First-principles data

* Mn₃Fe₃(PO₄)₄ (P1̄): r2SCAN meta-GGA shear modulus of elasticity 41 GPa, modulus of elasticity 106 GPa
* Pu₂AlSi₂ (P4/mbm): r2SCAN meta-GGA largest atomic magnetic moment 4.93 Bohr magnetons, magnetization 0.00 T, magnitude of the spin polarisation of the Fermi-level density of states 0.00 %, energy of the lowest non-ferromagnetic order relative to the ferromagnetic state -29 meV per magnetic atom
* Nb₃Ir (Pm3̄n), (211) slab: r2SCAN meta-GGA γ_surf 2.82 J/m2
* ScIn2Cl5 (C2/c): r²SCAN+rVV10, averaged at 300 K average hole effective mass 1.89 m₀
* MgBeS₂ (I4̄2d): HSE06 hybrid DFT computed electronic band gap 4.18 eV
* Al5As3S3 (Cm): HSEsol, of the electrons alone, at long wavelengths Δn 0.059, index of refraction (n) 2.518
* Cu₂MgSnS₄ (I4̄2m): HSE06 hybrid DFT computed minimum direct band gap 1.48 eV, computed band gap in the presence of spin-orbit coupling 1.47 eV; vs measured: band gap = 1.6 eV
* ZnSc6S4 (Cmcm): r2SCAN meta-GGA ΔHf -1.63 eV/atom
* Ca₅V₃O₁₃ (P6₃/m): HSE06 hybrid DFT computed electronic band gap 3.42 eV
* YRh₂Si (P6₃/mmc), (101̄2) slab: r2SCAN meta-GGA work function 3.67 eV
* Mg₂CdZnS₄ (I4̄2m): Boltzmann equation in the hybrid HSE06 κC/(κP + κC) at 300 K (phonon BTE, HSE06) 1.24 %, max/min LTC anisotropy at 300 K (DFT-HSE06 + BTE) 1.33, HSE06-BTE phonon thermal conductivity at 300 K, minimised over all directions 8.64 W/m·K, HSE06 mean relative line width of the phonon modes at 300 K from the Peierls-Boltzmann equation 1.12 %, Tr(κph)/3 at 300 K at the HSE06 level 10.6 W/m·K
* LiBaCu₄V₃O₁₃ (P2₁/m): r²SCAN+U integrated intensity of the strongest infrared band 1927 km/mol per formula unit, ΣI_IR/V (all modes) 64.65 km/mol per Å³, ratio of strongest-line to total infrared intensity (I_max/I_tot) 11 %, highest Γ-point phonon frequency without LO–TO splitting 939 cm-1
* Ba₄UN₄ (C2): Meep, on r²SCAN with the gap of HSE06 extinction ratio of the wire-grid polariser at a wavelength of 193 nm 23.4 dB, 193 nm transmittance as a wire-grid polarizer 28 %
* RhZn6 (Cmmm): vdW-DF-cx total magnetic moment per atom 0.00 μB/atom
* Y₄GeTe₃ (R3̄m): r2SCAN meta-GGA root-mean-square Fermi speed ⟨v_F²⟩^(1/2) 5.56 10⁵ m/s, unscreened plasma frequency along a 3.55 eV, plasma frequency along the b axis 3.55 eV, c-axis plasma frequency 2.64 eV
* YScSe₃ (Cmcm): phonons at Γ and the response to a field (r²SCAN+rVV10) static relative permittivity supplied to AMSET 21.0, effective polar optical phonon energy ħω_po 30 meV